Computed values

When gaseous HfCl2Br (name: bromodichlorohafnium) is calculated with ωB97M-V//ωB97X-D3(BJ), the energy change of the cation on relaxation from the neutral geometry is -0.23 eV and the ΔE for anion relaxation from the neutral equilibrium structure is -0.03 eV.